tetragonal SnAu [P4/mmm], (110) surface, 9.7 Å film by PBEsol (remark: doubtful) → density of states within about 0.2 eV of the Fermi level 0.394 states/eV per atom
tetragonal iridium monoboride (IrB) [P4/nmm], (100) surface, 4.3 Å film by MACE-MPA-0 (machine-learned potential) → surface energy 2.24 J/m²
orthorhombic NiTbMg [Cmcm] by r²SCAN → density of states within about 0.2 eV of the Fermi level 0.663 states/eV per atom, spin polarisation near the Fermi level -7.15 %, largest spin moment on one atom 5.932 μB
hexagonal gallium(II) telluride, Pb_Te, 1 in 16 by rVV10 → density of states within about 0.4 eV of the Fermi level 0.186 states/eV per atom